First-principles data

4H-NbSe2 (P-6m2), 2D sheet, number of layers: 5; PBE+D3(BJ); mean distance to the closest neighbouring atom 2.594 Å; height difference Δz between the highest and lowest atoms 28.07 Å; average layer spacing d_avg 6.171 Å